Calculated properties

formula; system; theory; remark; result
amorphous In-Ga-Zn oxide (In:Ga:Zn = 1:2:1); O atom (bonded to 1 In, 1 Ga and 2 Zn at 1.93 to 2.28 Å), defect-free, quenched sample 7; r2SCAN with semicore states; "such values missed their lab check; a learned potential made the glass"; nuclear quadrupole coupling constant C_Q of ¹⁷O 3.46 MHz
amorphous indium gallium zinc oxide with an atomic ratio of In:Ga:Zn = 3:2:1; "O atom (bonded to 4 In; to 3 In without the defect; 3.80 Å from the defect) at interstitial H (charge +1; as a hydroxyl; nearest metals In at 2.6 Å, In at 2.7 Å, In at 2.7 Å, Ga at 2.8 Å and In at 3.0 Å)"; HSE06 on r2SCAN geometries; "such values missed their lab check; a learned potential made the glass"; nuclear quadrupole coupling constant C_Q of ¹⁷O 5.52 MHz
amorphous GaZnO_x (Ga/Zn = 2/1); "O atom (bonded to 1 Ga and 2 Zn; 3.48 Å from the defect) (the lower in coupling of 2 such) at interstitial H (charge -1; as a hydroxyl; nearest metals Zn at 2.3 Å, Ga at 2.4 Å, Ga at 2.5 Å, Ga at 2.7 Å and Ga at 2.8 Å)"; LAK on r2SCAN geometries; "such values missed their lab check; a learned potential made the glass; metals trap two of the electrons; includes a lasting rearrangement of the glass"; nuclear quadrupole coupling constant C_Q of ¹⁷O 3.31 MHz
amorphous indium gallium zinc oxide with an atomic ratio of In:Ga:Zn = 1:4:1; "O atom (bonded to 1 In and 2 Ga; 2.91 Å from the defect) at interstitial H (charge +1; as a hydroxyl; nearest metals Ga at 2.3 Å, Ga at 2.4 Å, Ga at 2.7 Å, Ga at 3.0 Å and Ga at 3.0 Å)"; r2SCAN; "such values missed their lab check; a learned potential made the glass"; "nuclear quadrupole coupling constant C_Q of ¹⁷O 5.40 MHz; EFG asymmetry parameter η 0.33"
amorphous InGaO_x (In/Ga = 1/5); "O atom (bonded to 3 Ga; 2.63 Å from the defect) at interstitial H (charge -1; as H on metal; nearest metals Ga at 1.6 Å, Ga at 2.1 Å, In at 2.9 Å, Ga at 3.0 Å and Ga at 3.0 Å)"; r2SCAN; "such values missed their lab check; a learned potential made the glass; usually not the lowest form at this charge"; "nuclear quadrupole coupling constant C_Q of ¹⁷O 5.65 MHz; EFG asymmetry parameter η 0.46"
amorphous InGaO_x (In/Ga = 1/2); O atom (bonded to 3 Ga at 1.86 to 1.92 Å), defect-free quenched configuration #6; LAK on r2SCAN geometries; "such values missed their lab check; a learned potential made the glass"; nuclear quadrupole coupling constant C_Q of ¹⁷O 5.95 MHz
amorphous indium gallium zinc oxide with an atomic ratio of In:Ga:Zn = 2:1:3; "O atom (bonded to 1 Ga and 3 Zn; 2.88 Å from the defect) at an O vacancy holding two H (charge +2; as one H on metal and a hydroxyl; the missing O was bonded to 3 In and 1 Zn; nearest metals In at 2.0 Å, Zn at 2.3 Å, In at 2.4 Å, In at 2.8 Å and Zn at 2.8 Å)"; LAK on r2SCAN geometries; "such values missed their lab check; a learned potential made the glass; the sign means little, as η is near 1"; nuclear quadrupole coupling constant C_Q of ¹⁷O 2.66 MHz
amorphous indium gallium zinc oxide with an atomic ratio of In:Ga:Zn = 3:1:1; "O atom (of a hydroxyl; neighbours In at 2.18 Å (which has 6 O), In at 2.23 Å (5 O), In at 2.32 Å (5 O); H at 0.998 Å; 1.0 Å from the defect) at interstitial H (charge +1; as a hydroxyl; nearest metals In at 2.6 Å, Ga at 2.7 Å, In at 2.7 Å, In at 2.9 Å and In at 3.0 Å)"; HSE06 on r2SCAN geometries; "such values missed their lab check; a learned potential made the glass"; "nuclear quadrupole coupling constant C_Q of ¹⁷O -4.83 MHz; EFG asymmetry parameter η 0.63"